Simulation summary

RPBE gives C at the Σ3 CSL twist boundary on the (110) plane of bcc Mo (1.19 solute atoms per nm²) (remark: the same calculation in r2SCAN missed its lab check) a min. E_seg, E(most stable segregation site) − E(most stable site in bulk Mo) of -1.17 eV.